Q: What does r2SCAN give for nitrogen at a substitutional site neighboring magnesium at a substitutional site in carbon (C) (Fd-3m) (charge +1, C3v symmetry)?
A: The average N–C bond length over 3 bonds to the defect N is 1.488 angstrom and the net spin magnetic moment is 2 μ_B.